Simulation summary

[r2SCAN meta-GGA] P2 Pt1 Rb2 in Cmcm: net magnetization = 0.00 μ_B/atom
[r2SCAN meta-GGA] Lu2MgSn2 in I4/mmm: atomic volume = 26.0 Å^3/atom